First-principles data

| Formula | System | Functional | Remark | H binding energy at fixed charge state q = +1 (free-atom reference, positive = bound) [eV] | H binding energy at fixed charge state q = -1 (free-atom reference, positive = bound) [eV] | H binding energy at fixed charge state q = -2 (free-atom reference, positive = bound) [eV] | H binding energy with E<sub>F</sub> at midgap of a-InGaZnO<sub>4</sub> (free-atom reference, positive = bound) [eV] | Binding energy of H relative to a free H atom (positive if bound), Fermi level at the CBM of amorphous InGaZnO<sub>4</sub> [eV] |
|---|---|---|---|---|---|---|---|---|
| V_Ga–H complex near the a-SiO<sub>2</sub>/a-InGaZnO<sub>4</sub> interface | 2.6 Å into the amorphous InGaZnO4 from interface 1 | HISS | one site in one model; includes a wider rearrangement of the stack; not checked against measurements | 5.34 | 4.44 | 5.10 | 4.71 | 3.40 |